Simulation summary

compound & space group & method & result \\
\hline
KOH·2H2O & P4mm & PBEsol, quasi-harmonic to first order & mean linear thermal expansion at 300 K by PBEsol 46.3 10⁻⁶/K; mean Grüneisen parameter at 300 K by PBEsol 0.90; thermal pressure coefficient at 300 K by PBEsol 2.07 MPa/K \\
RbNaBe2F6 & P21 & PBEsol, quasi-harmonic to first order & mean linear thermal expansion at 300 K by PBEsol 27.3 10⁻⁶/K; mean Grüneisen parameter at 300 K by PBEsol 0.94 \\
NaHoO2 & R-3m & PBEsol, quasi-harmonic to first order & mean linear thermal expansion at 300 K by PBEsol 15.7 10⁻⁶/K; mean Grüneisen parameter at 300 K by PBEsol 1.50; thermal expansion along a at 300 K by PBEsol 10.6 10⁻⁶/K; thermal expansion along b at 300 K by PBEsol 10.6 10⁻⁶/K; thermal expansion along c at 300 K by PBEsol 25.9 10⁻⁶/K \\
NaAgTe & P4/nmm & PBEsol, quasi-harmonic to first order & mean linear thermal expansion at 300 K by PBEsol 34.8 10⁻⁶/K; mean Grüneisen parameter at 300 K by PBEsol 2.05; thermal pressure coefficient at 300 K by PBEsol 3.33 MPa/K \\
chalcopyrite CaGeN2 & - & PBEsol, quasi-harmonic to first order & mean linear thermal expansion at 300 K by PBEsol 7.1 10⁻⁶/K; mean linear thermal expansion from 300 to 1000 K by PBEsol 8.5 10⁻⁶/K; mean Grüneisen parameter at 300 K by PBEsol 0.91; thermal pressure coefficient at 300 K by PBEsol 2.15 MPa/K \\
NaLi2As & Fm-3m & PBEsol, quasi-harmonic to first order & mean linear thermal expansion at 300 K by PBEsol 34.9 10⁻⁶/K; mean Grüneisen parameter at 300 K by PBEsol 1.57; thermal pressure coefficient at 300 K by PBEsol 3.54 MPa/K \\
RbLiCd3S4 & R3m & PBEsol, quasi-harmonic to first order & mean linear thermal expansion at 300 K by PBEsol 11.4 10⁻⁶/K; mean linear thermal expansion from 300 to 1000 K by PBEsol 12.2 10⁻⁶/K; mean Grüneisen parameter at 300 K by PBEsol 0.98; thermal pressure coefficient at 300 K by PBEsol 1.54 MPa/K; thermal expansion along a at 300 K by PBEsol 9.8 10⁻⁶/K; thermal expansion along b at 300 K by PBEsol 9.8 10⁻⁶/K \\
Lu2Se3 & Fddd & PBEsol, quasi-harmonic to first order & mean linear thermal expansion at 300 K by PBEsol 10.8 10⁻⁶/K; mean linear thermal expansion from 300 to 1000 K by PBEsol 11.1 10⁻⁶/K; mean Grüneisen parameter at 300 K by PBEsol 0.96; thermal pressure coefficient at 300 K by PBEsol 1.47 MPa/K \\
CaRh3B2 & P6/mmm & PBEsol, quasi-harmonic to first order & mean linear thermal expansion at 300 K by PBEsol 8.4 10⁻⁶/K; mean linear thermal expansion from 300 to 1000 K by PBEsol 9.5 10⁻⁶/K; mean Grüneisen parameter at 300 K by PBEsol 1.88; thermal expansion along a at 300 K by PBEsol 8.1 10⁻⁶/K; thermal expansion along b at 300 K by PBEsol 8.1 10⁻⁶/K; thermal expansion along c at 300 K by PBEsol 9.0 10⁻⁶/K \\
Ta3Os & Pm-3n & PBEsol, quasi-harmonic to first order & mean linear thermal expansion at 300 K by PBEsol 5.3 10⁻⁶/K; mean linear thermal expansion from 300 to 1000 K by PBEsol 5.5 10⁻⁶/K; mean Grüneisen parameter at 300 K by PBEsol 1.72 \\
CuBS2 & I-42d & PBEsol, quasi-harmonic to first order & mean linear thermal expansion at 300 K by PBEsol 7.5 10⁻⁶/K; mean linear thermal expansion from 300 to 1000 K by PBEsol 9.1 10⁻⁶/K; mean Grüneisen parameter at 300 K by PBEsol 1.20; thermal pressure coefficient at 300 K by PBEsol 2.80 MPa/K \\
SrPbZr2S6 & Pmc21 & PBEsol, quasi-harmonic to first order & mean linear thermal expansion at 300 K by PBEsol 12.8 10⁻⁶/K; mean linear thermal expansion from 300 to 1000 K by PBEsol 13.4 10⁻⁶/K; mean Grüneisen parameter at 300 K by PBEsol 1.72 \\
RbMgRu4SiAs3 & I4/mmm & PBEsol, quasi-harmonic to first order & mean linear thermal expansion at 300 K by PBEsol 11.7 10⁻⁶/K; mean Grüneisen parameter at 300 K by PBEsol 1.00; thermal expansion along a at 300 K by PBEsol 6.2 10⁻⁶/K; thermal expansion along b at 300 K by PBEsol 6.2 10⁻⁶/K; thermal expansion along c at 300 K by PBEsol 22.7 10⁻⁶/K \\
UPt2GaSi & P4/nmm & PBEsol, quasi-harmonic to first order & mean linear thermal expansion at 300 K by PBEsol 11.6 10⁻⁶/K; mean linear thermal expansion from 300 to 1000 K by PBEsol 12.5 10⁻⁶/K; mean Grüneisen parameter at 300 K by PBEsol 2.43; thermal pressure coefficient at 300 K by PBEsol 5.75 MPa/K \\
NaNi2AlO6 & C2/m & PBEsol, quasi-harmonic to first order & mean linear thermal expansion at 300 K by PBEsol 16.4 10⁻⁶/K; mean linear thermal expansion from 300 to 1000 K by PBEsol 18.3 10⁻⁶/K; mean Grüneisen parameter at 300 K by PBEsol 0.95; thermal pressure coefficient at 300 K by PBEsol 2.39 MPa/K \\
KTbO2 & R-3m & PBEsol, quasi-harmonic to first order & mean linear thermal expansion at 300 K by PBEsol 13.6 10⁻⁶/K; mean Grüneisen parameter at 300 K by PBEsol 1.51; thermal pressure coefficient at 300 K by PBEsol 3.39 MPa/K; thermal expansion along a at 300 K by PBEsol 10.2 10⁻⁶/K; thermal expansion along b at 300 K by PBEsol 10.2 10⁻⁶/K; thermal expansion along c at 300 K by PBEsol 20.5 10⁻⁶/K \\